Computed values

r2SCAN meta-GGA gives Sr3MgPtO6 (R-3c) (remark: without LO-TO splitting) a highest-frequency Γ mode without LO–TO splitting of 641 cm^-1.